{"compound": "bare WC(0001), ending in W", "system": "recoil ejection of W from the surface, tungsten at the very top of the slab, attached through 3 W–C bonds, recoiling perpendicularly outward, 0 K, 0.88 nm² cell", "method": "r2SCAN molecular dynamics", "remark": "not checked against measurements; the free atom's calculated spin isn't the real one's", "outward kinetic energy left to the W once it has escaped (estimated after a recoil of 13.21 eV) [eV]": 0.14, "outward kinetic energy left to the W once it has escaped (estimated after a recoil of 13.94 eV) [eV]": 0.81, "outward kinetic energy left to the W once it has escaped (estimated after a recoil of 17.59 eV) [eV]": 4.44}